{"compound": "tetragonal GaAlSb₂", "space_group": "No. 115", "system": "point defect Hf_Ga, ordered alloy", "method": "r²SCAN+rVV10 with HSE06 band edges", "remark": "spin-orbit coupling matters here, and is left out; less sure for a partly filled d or f shell; this method missed its lab check", "transition level above valence band (+1/0) [eV]": 0.83, "transition level below conduction band (+1/0) [eV]": 0.26}
{"compound": "amorphous 1:2:1 indium-gallium-zinc oxide", "system": "O atom (bonded to 2 In and 1 Ga; 3.21 Å from the defect) at an O vacancy (charge 0; the missing O was bonded to 2 In and 1 Ga; nearest metals Zn at 1.5 Å, Ga at 1.8 Å, In at 2.2 Å, In at 2.4 Å and In at 3.7 Å)", "method": "LAK on r²SCAN geometries", "remark": "such values missed their lab check; a learned potential made the glass", "quadrupole coupling C_Q of ¹⁷O [MHz]": 5.78}